DFT results

[transition-state theory on HSE06-D3(BJ)//r2SCAN+rVV10] OH-terminated a-WO3 (4.1 OH/nm²) as a model for tungsten native oxide, reaction [C4H9O3P]H* + MoCl5 → [C4H9O3P]MoCl4* + HCl at a full inhibitor layer of butylphosphonic acid (bound by BuPO3H2 + OH* → PC4H10O3* + H2O; 1.4 per nm²), less one molecule per cell,, surface cell area 1.46 nm², p = 10 Pa (remark: not checked against measurements; from a constrained structure, not a true saddle; one patch of a glass that a learned potential made; the true top may be higher; with estimated vibrations): Arrhenius activation energy for reaction from the adsorbed state (400 °C) = 0.69 eV, log k (base 10, k in s⁻¹) for the surface reaction from the adsorbed state at 400 °C = 8.0, lg of the reactive collision probability at the surface at 400 °C = -0.3
[LDA on r2SCAN+rVV10 geometries] substrate-free alpha-Al2O3 film (R-3c corundum) with (11-20) orientation and 6 layers of cations, indexed with a = 4.8 Å, b = 4.8 Å, c = 13.0 Å, coverage of 1 H2O per 36 Å² on each surface (remark: the same calculation in r2SCAN+rVV10 missed its lab check): surface energy (mean of both faces, relative to the crystal and free H2O at 0 K) = 1.20 J/m2, reaction energy per H2O taken up by the bare film (negative if exothermic) = -2.669 eV